DFT results

NaBaMgGaSe4 (I-4) by PBEsol → largest ratio of the squared effective piezoelectric coefficient e31,f to the absolute permittivity 10.0 GPa
silver tin antimonide AgSn2Sb3 (Cc), (22-1) surface plane by r²SCAN+rVV10 → surface formation energy 0.56 J/m2
Fe-Pd compound Fe3Pd (Fm-3m), (331) surface plane by r2SCAN → surface formation energy 2.13 J/m2
In2SnO5 (Cmcm) by r2SCAN → net magnetization 0.00 Bohr magnetons per atom
lutetium molybdenum oxide Lu5Mo2O12 (C2) by r²SCAN+U → maximum on-site magnetic moment 0.64 μB, magnetisation μ_0M 0.05 T, FM stabilisation energy against the most favourable competing order 91 meV per magnetic atom
potassium lanthanum tin selenide KLaSn3Se5 (R3m), (10-17) surface plane by r2SCAN (remark: perhaps lowered by a distortion) → surface formation energy 0.28 J/m2
Ni-Ir-Pt compound Ni2Ir2Pt (C2/m), wavelength: 633, thickness: 10 by r2SCAN → mean absorption cross section per unit volume of a small sphere in water at wavelengths from 400 to 700 nm 8.4 μm² per μm³, mean absorption cross section per unit volume of a small sphere in water at wavelengths from 700 to 1350 nm 1.7 μm² per μm³, mean interband contribution to Im ε between 800 and 2500 nm 115.9
Ba2SiAs4 (I-42d) by r2SCAN → E_form -0.91 eV per atom
Zn2GeTe4 (I-4), temperature: 600, bands: hse06, carriers: electrons, doping: 19 by AMSET without the carriers' screening of phonons (r²SCAN's bands fitted to HSE06's, with spin-orbit coupling) → Seebeck coefficient calculated with AMSET at 600 K and an electron concentration of 10¹⁹ cm⁻³ -314 μV/K, AMSET power factor at 600 K and optimal electron doping 20.0 μW/(cm K²), maximum n-type power factor along the best axis at 600 K (AMSET) 20.6 μW/(cm K²), ratio of the maximum n-type power factor along the best axis to the worst-axis power factor at the same carrier concentration (AMSET, 600 K) 1.1, maximum figure of merit zT under electron doping at 600 K using an assumed lattice thermal conductivity 0.69
cesium scandium tantalum oxide CsSc2TaO6 (R-3), temperature: 300 by Boltzmann equation in PET-MAD, on a structure that the potential relaxed and DFT didn't → off-diagonal fraction κ_OD/κ_L at room temperature (phonon Boltzmann transport, MLFF) 8.00 %, relative contribution of four-phonon processes to the scattering of heat-carrying modes at room temperature, from the Boltzmann transport equation with a machine-learned potential 6.0 %, phonon mean free path at 50% cumulative lattice thermal conductivity at room temperature (BTE, machine-learning potential) 19.1 nm, 300 K lattice thermal conductivity (LTC) along a from the Peierls–Boltzmann equation using a machine-learned potential 4.98 W/(m K), κ_ph,b (300 K, MLIP + BTE) 4.98 W/(m K), lattice thermal conductivity along the c axis at room temperature (BTE, MLIP) 0.96 W/(m K)
beryllium gallium oxide BeGa2O4 (Pnma) by HSE06 → calculated minimum direct energy gap 5.40 eV, density ρ 5.60 g/cm^3, energy relative to competing phases 11 meV atom⁻¹
VO(SO4) (C2) by r²SCAN+U → K_0 52 GPa
Sc2PS (R-3m) by r2SCAN → calculated electronic band gap 0.00 eV
chalcopyrite MgSiP2 (I-42d), (116) surface plane by r2SCAN → surface formation energy 1.05 J/m2
Ba-Bi compound Ba3Bi4 (Fdd2) by HSE06 → calculated minimum direct energy gap 0.62 eV
yttrium indium selenide YInSe2 (R-3m), temperature: 600, bands: hse06, carriers: holes, doping: 19 by AMSET without the carriers' screening of phonons (r²SCAN's bands fitted to HSE06's, with spin-orbit coupling) → AMSET thermopower at 600 K for 10¹⁹ cm⁻³ hole doping 218 μV/K, AMSET power factor S²σ at optimal hole doping at 600 K 3.0 μW/(cm K²), AMSET best-axis power factor S²σ at optimal hole doping at 600 K 5.0 μW/(cm K²), p-type power factor anisotropy at 600 K (AMSET, best-axis peak over worst-axis value at the same doping) 2.5, figure of merit zT at 600 K and optimal hole doping, using an assumed value of κ_l 0.15
vanadium cobalt boride VCoB3 (Cmcm) by G₀W₀@r²SCAN → G0W0 electron lifetime at 2 eV 4.8 fs, G0W0 electron inelastic scattering length at 2 eV 1.3 nm, G0W0 electron inelastic scattering length at 5 eV 0.7 nm, hot-hole lifetime at 2 eV (G0W0) 4.5 fs, hole λ_inel (2 eV, G₀W₀) 1.2 nm
Li2MgSc4Si8O24 (C2/m) by PBEsol → modulus of rigidity (G) 51 GPa, Young modulus 126 GPa
Li-Mn-Au compound LiMnAu6 (Fm-3m) by r2SCAN → atomic volume 16.8 Å3/atom
zinc iron sulfide ZnFeS2 (P-4m2), (101) surface plane by r2SCAN (remark: may be polar) → surface formation energy 0.80 J/m2
Fe2Al2As2O9 (Pbam), temperature: 300 by Boltzmann equation in PBEsol → average phonon linewidth-to-frequency ratio at room temperature from the Boltzmann transport equation with PBEsol 1.80 %, relative contribution of phonon coherences to the lattice thermal conductivity at room temperature (BTE, PBEsol) 7.00 %
HoScPd (Pnma) by r2SCAN → modulus of rigidity (G) 22 GPa, Young modulus 59 GPa
In-Ga compound InGa3 (Cmcm), start: r²SCAN by G₀W₀@r²SCAN → G0W0 electron lifetime at 2 eV 11.6 fs, G0W0 electron inelastic scattering length at 2 eV 13.7 nm, hot-hole lifetime at 2 eV (G0W0) 10.4 fs, hole λ_inel (2 eV, G₀W₀) 11.0 nm, G0W0 electron inelastic scattering length at 5 eV 2.5 nm
silver copper oxide AgCu5O3 (P-3m1) by r²SCANh → net magnetization 0.00 Bohr magnetons per atom
scandium aluminum titanium oxide ScAlTiO5 (Pnma), temperature: 300 by Boltzmann equation in PET-MAD, on a structure that the potential relaxed and DFT didn't → off-diagonal fraction κ_OD/κ_L at room temperature (phonon Boltzmann transport, MLFF) 11.00 %, relative contribution of four-phonon processes to the scattering of heat-carrying modes at room temperature, from the Boltzmann transport equation with a machine-learned potential 7.0 %, phonon mean free path at 50% cumulative lattice thermal conductivity at room temperature (BTE, machine-learning potential) 38.2 nm, 300 K lattice thermal conductivity (LTC) along a from the Peierls–Boltzmann equation using a machine-learned potential 7.54 W/(m K), κ_ph,b (300 K, MLIP + BTE) 9.60 W/(m K), lattice thermal conductivity along the c axis at room temperature (BTE, MLIP) 7.38 W/(m K)
magnesium hafnium nitride Mg4HfN4 (P2/m) by r²SCAN, without spin-orbit coupling, over all directions → electron effective mass 0.51 m₀
ScAsSe2S (Pnma) by HSE06 with spin-orbit coupling where it matters, at 300 K → HSE06 electron DOS mass 1.35 m₀
ZnThN2 (Pnma) by HSE06 → atomic volume 13.7 Å3/atom
Bi2CoMnO6 (P21/c) by r²SCAN+U → DOS effective mass of electrons m_de 0.51 m₀, valence-band DOS effective mass 2.37 m₀, smallest vertical gap to the next band up among states near the conduction band edge 0.00 eV, lightest principal electron mass 0.61 m₀, electron effective mass in the heaviest direction 0.96 m₀, energy separation between the CBM and the opposite-spin conduction band edge 1.05 eV
Mg3TaN3F (Pm-3m) by r²SCAN, from the optical spectrum → free-carrier plasma frequency ω_p 4.88 eV
barium gallium nitride Ba3GaN3 (P6_3/m) by r2SCAN → density ρ 5.42 g/cm^3, energy relative to competing phases -11 meV atom⁻¹, cohesive energy per atom 4.02 eV per atom
W5B4C3 (P-6m2) by r2SCAN → modulus of rigidity (G) 289 GPa, Young modulus 687 GPa